Simulation summary

Crystal & Case & Theory & Remark & Quadrupole coupling C_Q of ¹⁷O [MHz] \\
\hline
reduced-density amorphous InGaZnO4 (ρ = 5.53 g cm⁻³) & O atom (bonded to 2 Ga and 1 Zn at 1.83 to 1.99 Å), undefected host, quenched structure no. 4 & LAK on r²SCAN geometries & such values missed their lab check; a learned potential made the glass & 5.36 \\